wurtzite AlP, tin-for-aluminum substitution (Sn_Al), 1 out of 18
functional: DFT (PBEsol)
lattice constant a: 3.891 Å
lattice constant c: 6.318 Å
mean distance from the doped site to its 4 nearest neighbours: 2.539 Å
change in volume per atom: 1.161 %